According to r2SCAN, a vacant O site with 2 of the surrounding O atoms replaced by 2 N near the SiO$_2$/InGaZnO$_4$ interface (both amorphous, model 2) (z = 2.3 Å into amorphous InGaZnO$_4$, with z = 0 at interface 1) (remark: one site in one model; one charge is only metastable; a nearby site is lower; a lower state of another sort isn't counted; includes a wider rearrangement of the stack; an unsure charge correction; its depth differs with its charge; the same calculation in HSE06 missed its lab check) has a transition level above valence band of amorphous InGaZnO4 (+4/+3) of 2.71 eV. At the HSE06 level, an O vacancy near the interface of amorphous Al2O3 on amorphous InGaZnO4 (6.6 Å into the amorphous InGaZnO4 from interface 2) (remark: one site in one model; one charge is only metastable; the glass itself may hold the carrier; includes a wider rearrangement of the stack; a lower structure may be missing; this method missed its lab check) shows a transition level above valence band of amorphous InGaZnO4 (+2/+1) of 2.76 eV. According to HISS, H_i near the a-HfO$_2$/a-InGaZnO$_4$ interface (0.3 Å from interface 1 in a-HfO$_2$, bonded to 1 O for q = +1 and to 1 In + 1 Zn for q = -1) (remark: one site in one model; a metastable level in HSE06; its depth differs with its charge; the same calculation in HSE06 missed its lab check) has a transition level above valence band of amorphous InGaZnO4 (0/-1) of 1.46 eV.